Computed values

crystal & space group & case & method & remark & result & experiment \\
\hline
Ga2SSeTe & Cm & - & GGA-PBEsol & - & lowest optical-branch frequency at the BZ center (negative for an imaginary mode) 45.14 1/cm & - \\
Ca6CrSO7 & F-43m & - & GGA-PBEsol & - & lowest optical-branch frequency at the BZ center (negative for an imaginary mode) 33.78 1/cm & - \\
trigonal Al2Co8MoW & P3m1 & - & r²SCAN & doubtful & lowest optical-branch frequency at the BZ center (negative for an imaginary mode) 78.36 1/cm & - \\
orthorhombic GaPdLaSi & Cmcm & - & r²SCAN & - & lowest optical-branch frequency at the BZ center (negative for an imaginary mode) 67.55 1/cm & - \\
monoclinic Cd2BeTe2Se & Cm & - & GGA-PBEsol & - & lowest optical-branch frequency at the BZ center (negative for an imaginary mode) 24.72 1/cm & - \\
tetragonal Bi2Ba3O7 & I4/mmm & - & MACE-MPA-0 (machine-learned potential) & - & lowest optical-branch frequency at the BZ center (negative for an imaginary mode) 21.09 1/cm & - \\
trigonal Sc6O & P-31m & - & SevenNet-l3i5 (machine-learned potential) & - & lowest optical-branch frequency at the BZ center (negative for an imaginary mode) 122.9 1/cm & - \\
tetragonal AlInPt6 & P4/mmm & - & GGA-PBEsol & - & lowest optical-branch frequency at the BZ center (negative for an imaginary mode) 73.51 1/cm & - \\
ZrNi2As2 & I4/mmm & - & PET-OMat-S (machine-learned potential) & - & lowest optical-branch frequency at the BZ center (negative for an imaginary mode) 94.08 1/cm & - \\
tetragonal WUN4 & P4/mmm & +0.5% biaxial strain parallel to (001) & SevenNet-l3i5 (machine-learned potential) & - & lowest optical-branch frequency at the BZ center (negative for an imaginary mode) -215.5 1/cm & - \\
SrCaNI & P63mc & - & GGA-PBEsol & - & lowest optical-branch frequency at the BZ center (negative for an imaginary mode) 49.15 1/cm & - \\
tetragonal Ga2Cu2La & P4/nmm & - & GGA-PBEsol & - & lowest optical-branch frequency at the BZ center (negative for an imaginary mode) 40.14 1/cm & - \\
rhombohedral TaCs3SeTe3 & R3m & - & PET-OMat-S (machine-learned potential) & - & lowest optical-branch frequency at the BZ center (negative for an imaginary mode) 24.09 1/cm & - \\
tetragonal Al4Nb2La & I4/mmm & - & MACE-MPA-0 (machine-learned potential) & - & lowest optical-branch frequency at the BZ center (negative for an imaginary mode) 84.21 1/cm & - \\
orthorhombic Lu4CaSrO8 & Amm2 & - & SevenNet-l3i5 (machine-learned potential) & - & lowest optical-branch frequency at the BZ center (negative for an imaginary mode) 38.52 1/cm & - \\
orthorhombic SnSc2MgN4 & Pmm2 & - & GGA-PBEsol & - & lowest optical-branch frequency at the BZ center (negative for an imaginary mode) 83.72 1/cm & - \\
hexagonal Pd2Si & P6_3/mmc & - & PET-OMAD-S (machine-learned potential) & - & lowest optical-branch frequency at the BZ center (negative for an imaginary mode) -124.6 1/cm & - \\
orthorhombic Ag2Zn3Pd4 & Immm & - & PET-MAD-S 1.6 (machine-learned potential) & - & lowest optical-branch frequency at the BZ center (negative for an imaginary mode) 50.74 1/cm & - \\
monoclinic C6H4N2Se & P2_1/c & under 1.5 GPa pressure & r2SCAN+D3(BJ) & - & lowest optical-branch frequency at the BZ center (negative for an imaginary mode) 36.78 1/cm & - \\
VNi2Al & P4/mmm & - & HSE & - & lowest optical-branch frequency at the BZ center (negative for an imaginary mode) 160.9 1/cm & - \\
Fe3Co3Ni2 & Immm & - & r²SCAN & - & lowest optical-branch frequency at the BZ center (negative for an imaginary mode) 54.24 1/cm & - \\
Ta6MoCo5 & Immm & - & SevenNet-0 (machine-learned potential) & not the ground state & lowest optical-branch frequency at the BZ center (negative for an imaginary mode) -125.1 1/cm & - \\
In4PBi2Sb & I-4 & - & PET-OMAD-S (machine-learned potential) & - & lowest optical-branch frequency at the BZ center (negative for an imaginary mode) 28.86 1/cm & - \\
orthorhombic CaB2O4 & Cccm & - & MACE-MPA-0 (machine-learned potential) & - & lowest optical-branch frequency at the BZ center (negative for an imaginary mode) 111.6 1/cm & - \\
tetragonal Pd3V2 & I4/mmm & - & PET-MAD-S 1.6 (machine-learned potential) & - & lowest optical-branch frequency at the BZ center (negative for an imaginary mode) 89.68 1/cm & - \\
hexagonal Al3Ir2RuSc3 & P-62m & - & PET-OMAD-S (machine-learned potential) & - & lowest optical-branch frequency at the BZ center (negative for an imaginary mode) 89.93 1/cm & - \\
monoclinic NiPd6 & C2/m & - & MACE-MPA-0 (machine-learned potential) & - & lowest optical-branch frequency at the BZ center (negative for an imaginary mode) 87.06 1/cm & - \\
RuCo4Al5 & P4/mmm & - & HSE & - & lowest optical-branch frequency at the BZ center (negative for an imaginary mode) 103.1 1/cm & - \\
ScSbSe3 & P21/m & - & rVV10 & - & lowest optical-branch frequency at the BZ center (negative for an imaginary mode) 48.65 1/cm & - \\
rhombohedral Ag3O2 & R-3m & - & GGA-PBEsol & - & lowest optical-branch frequency at the BZ center (negative for an imaginary mode) 98.05 1/cm & - \\
cubic Ru2Si3Ge & Pn-3m & - & MACE-MPA-0 (machine-learned potential) & - & lowest optical-branch frequency at the BZ center (negative for an imaginary mode) -46.29 1/cm & - \\
H-type La2Si2O7 & - & +0.75% [010] uniaxial strain & GGA-PBEsol & - & lowest optical-branch frequency at the BZ center (negative for an imaginary mode) 46.52 1/cm; one-third of the trace of the high-frequency dielectric tensor 3.749; n_∞ (orientational average) 1.936 & unstrained La2Si2O7 (phase not stated): refractive index = 1.752 (at 589 nm, least principal value) \\